[DFT-HSE06] O-deficient site (V_O) with added N close to the a-HfO2/a-InGa3Zn2O8 interface, 2.0 Å into the amorphous HfO2 from interface 1 (remark: one site in one model; includes a wider rearrangement of the stack; a lower state of another sort isn't counted; a lower structure may be missing; not checked against measurements): energy released on binding a free N atom, with the defect in charge state +2 both before and after = 1.25 eV, binding energy of N relative to a free N atom (positive if bound), Fermi level at the CBM of amorphous InGa3Zn2O8 = 2.33 eV